First-principles data

formula, case, theory, result
gaseous CrO2(OH)2⁺, "doublet, cation of: dihydroxodioxochromium", ωB97X-D3(BJ), shortest Cr-O distance (center to ligand) 1.518 Å; longest Cr-O distance (center to ligand) 1.686 Å; smallest O-Cr-O angle 100 degrees; largest O-Cr-O angle 113 degrees
gaseous CrO2H(OiPr), name: hydrido(isopropoxo)dioxochromium, ωB97X-D3(BJ), shortest Cr-O distance (center to ligand) 1.545 Å; longest Cr-O distance (center to ligand) 1.706 Å; Cr-H distance (center to ligand) 1.553 Å; smallest H-Cr-O angle 101 degrees; largest H-Cr-O angle 106 degrees; smallest O-Cr-O angle 113 degrees
gaseous CrO2(OH)2, name: dihydroxodioxochromium, ωB97X-D3(BJ), shortest Cr-O distance (center to ligand) 1.540 Å; longest Cr-O distance (center to ligand) 1.748 Å; smallest O-Cr-O angle 108 degrees; largest O-Cr-O angle 111 degrees